Calculated properties

cubic BAs (space group F-43m), +3% uniaxial strain along [001] by PBEsol -> strain energy per atom 9.350 meV atom⁻¹, longitudinal stress in uniaxial tension (+) or compression (−) 7.437 GPa
YPt3P (space group P4mm), -1% biaxial strain in the (001) plane by PET-MAD-S 1.6 (machine-learned potential) -> strain energy per atom 2.228 meV atom⁻¹, mean in-plane normal stress in the tension-positive convention -2.116 GPa